Calculated properties

We ran LAK on the point defect V_B (q = 0) (site 2 of 2) in GaAl3B2N6 (Cm, #8) (36-atom cell, from the pure elements) (remark: doubtful: it includes the strain energy of another functional's geometry) and found that its defect formation energy is 6.88 eV.
When the point defect In_Al (q = 0) (site 1 of 2) in In2GaAl2P5 (indium gallium aluminum phosphide) (Cm, #8) (30-atom cell, from the pure elements) is calculated with LAK (remark: doubtful: it includes the strain energy of another functional's geometry), the defect formation energy is 0.65 eV.
When the point defect Ge_Si (q = 0) (next to 5 Si and 5 W) in W3Ge2Si4 (Fmm2, #42) (27-atom cell, from the pure elements) is calculated with vdW-DF (remark: doubtful: it includes the strain energy of another functional's geometry), the defect formation energy is 0.83 eV.
We ran rSCAN on the point defect V_Si (q = 0) (site 4 of 9) in GeSi9 (R3m, #160) (30-atom cell, Si-rich) (remark: doubtful: it includes the strain energy of another functional's geometry) and found that its defect formation energy is 3.88 eV.
We ran DFT-PBE on the point defect V_Al (q = 0) (next to 6 Al and 6 Nb) in HfNb3Al2C2 (hafnium niobium aluminum carbide) (P3m1, #156) (32-atom cell, from the pure elements) and found that its defect formation energy is 3.04 eV.
We ran DFT-PBEsol on a neutral As-on-In antisite (next to 1 As and 3 Sb) in In2AlAsSb2 (P3m1) (under +2% of biaxial strain in the (0001) plane (on the ordered crystal's own axes), 24-atom cell, from the pure elements) (remark: doubtful) and found that its defect formation energy is 1.20 eV.
We ran DFT-PBE on a neutral Sn vacancy (site 5 of 5) in NaSn2 (C2/m) (24-atom cell, Na-rich) (remark: doubtful: it includes the strain energy of another functional's geometry) and found that its defect formation energy is 0.74 eV.
We ran PET-OMAD-S (machine-learned potential) on the point defect Sb_i (q = 0) in In6As5Sb (Pm, #6) (24-atom cell, from the pure elements) and found that its defect formation energy is 2.66 eV.
When the point defect V_In (q = 0) (site 4 of 4) in In2GaAs2Sb (P3m1, #156) (36-atom cell, from the pure elements) is calculated with MACE-MPA-0 (machine-learned potential), the defect formation energy is 1.08 eV.
We ran PET-OMAD-S (machine-learned potential) on the point defect V_Te (q = 0) in Pb4TeSe3 (Pm-3m, #221) (32-atom cell, from the pure elements) and found that its defect formation energy is 1.53 eV.
We ran PET-OMAD-S (machine-learned potential) on a neutral P vacancy in BaPtP (P213) (24-atom cell, from the pure elements) and found that its defect formation energy is 2.75 eV.
We ran DFT-PBEsol on the point defect V_Ga (q = 0) in strontium lanthanum gallate (I4mm, #107) (35-atom cell, from the pure elements) and found that its defect formation energy is 8.50 eV.
We ran SevenNet-l3i5 (machine-learned potential) on the point defect Sb_Ga (q = 0) in GaAlPSb (R3m, #160) (28-atom cell, from the pure elements) and found that its defect formation energy is 1.09 eV.
When the point defect V_Ti (q = 0) in alpha-PbO2-type titanium(IV) oxide (24-atom cell, O-rich) is calculated with SevenNet-l3i5 (machine-learned potential), the defect formation energy is 5.58 eV.
We ran DFT-r2SCAN on the point defect V_Hf (q = 0) in HfTa2ZrSi4 (hafnium tantalum zirconium silicide) (Pmm2, #25) (32-atom cell, from the pure elements) and found that its defect formation energy is 2.49 eV.
We ran r²SCAN+D3(BJ) on the point defect Al_i (q = 0) in aluminium nitride (under +1% of biaxial strain in the (0001) plane, 36-atom cell, Al-rich) (remark: doubtful: it includes the strain energy of another functional's geometry) and found that its defect formation energy is 10.32 eV.
When a neutral C-on-Si antisite (site 6 of 7) in Si7C (Cm) (32-atom cell, C-rich) is calculated with DFT-PBEsol, the defect formation energy is 2.70 eV.
We ran PBE+D3(BJ) on the point defect S_i (q = 0) in NbMo3S8 (niobium molybdenum sulfide) (P-6m2, #187) (36-atom cell, from the pure elements) and found that its defect formation energy is 1.75 eV.
We ran DFT-PBEsol on the point defect B_i (q = 0) in B2 MgRh (32-atom cell, Mg-rich) (remark: doubtful: it includes the strain energy of another functional's geometry) and found that its defect formation energy is -0.37 eV.
We ran DFT-PBEsol on the point defect V_Hf (q = 0) (site 1 of 2) in Hf6C5 (hafnium carbide) (C2/m, #12) (33-atom cell, C-rich) and found that its defect formation energy is 5.85 eV.
When the point defect V_N (q = 0) (next to 2 In and 4 Sc) in Sc4InN5 (scandium indium nitride) (C2/m, #12) (30-atom cell, from the pure elements) is calculated with PBE+rVV10L (remark: doubtful: it includes the strain energy of another functional's geometry), the defect formation energy is 2.34 eV.
We ran DFT-r2SCAN on the point defect Pb_i (q = 0) in rosiaite (lead metaantimonate) (27-atom cell, from the pure elements) and found that its defect formation energy is 2.73 eV.
We ran DFT-PBEsol on the point defect V_Nb (q = 0) in TaNb2CN2 (P-6m2, #187) (under +1.5% of biaxial strain in the (0001) plane (on the ordered crystal's own axes), 24-atom cell, from the pure elements) and found that its defect formation energy is 4.33 eV.
When the point defect Pb_I (q = 0) (4-fold site) in Li4PbSe2I2 (P4/mmm, #123) (36-atom cell, from the pure elements) is calculated with DFT-PBE, the defect formation energy is 2.50 eV.
We ran r²SCAN+rVV10 on the point defect V_S (q = 0) (next to 3 Nb) in NbMoS4 (niobium molybdenum sulfide) (P-6m2, #187) (24-atom cell, from the pure elements) and found that its defect formation energy is 2.68 eV.
When the point defect Ta_Nb (q = 0) in TaNb2N3 (tantalum niobium nitride) (P-6m2, #187) (24-atom cell, from the pure elements) is calculated with DFT-PBEsol, the defect formation energy is 0.03 eV.
When the point defect V_Ga (q = 0) (site 1 of 2) in Ga2In3As5 (gallium indium arsenide) (Cm, #8) (40-atom cell, from the pure elements) is calculated with DFT (LDA) (remark: doubtful: it includes the strain energy of another functional's geometry), the defect formation energy is 3.26 eV.
When the point defect V_C (q = 0) (next to 2 Mo, 1 Nb and 3 Zr) in Zr2NbMoC4 (zirconium niobium molybdenum carbide) (C2/m, #12) (32-atom cell, from the pure elements) is calculated with DFT-r2SCAN (remark: doubtful: it includes the strain energy of another functional's geometry), the defect formation energy is 0.13 eV.
When the point defect V_Se (q = 0) (site 1 of 4) in TaWMo2Se8 (tantalum tungsten molybdenum selenide) (Pmm2, #25) (24-atom cell, from the pure elements) is calculated with rVV10 (remark: doubtful: it includes the strain energy of another functional's geometry), the defect formation energy is 2.60 eV.
When the point defect O_i (q = 0) in Hf6O (hafnium oxide) (P-31c, #163) (42-atom cell, Hf-rich) is calculated with DFT-PBEsol, the defect formation energy is 0.65 eV.
When the point defect In_P (q = 0) (site 2 of 3) in In4Ga2P3As3 (P1, #1) (24-atom cell, from the pure elements) is calculated with DFT (LDA) (remark: doubtful: it includes the strain energy of another functional's geometry), the defect formation energy is 1.42 eV.
When the point defect V_Ge (q = 0) (site 5 of 5) in Sn2Ge5Si5 (P3m1, #156) (36-atom cell, from the pure elements) is calculated with DFT-PBE, the defect formation energy is 3.00 eV.